InGa3O6 in P-1, N on O's site, site 2i at 0.46 0.35 0.93 | r2SCAN with HSE06 band edges | FWHM at 300 K of the luminescence from electron capture by a centre of charge 0: 0.62 eV
GaGeTe in R-3m, (0001) surface, ending in Te over Ga, from the bulk band edges | r2SCAN+rVV10 | ionization potential: 4.53 eV